monoclinic PdNi5Te3Se5 (Cm)
functional: r2SCAN
mean Se–neighbor distance (4 nearest neighbors): 2.416 angstrom
mean Te–neighbor distance (4 nearest neighbors): 2.544 angstrom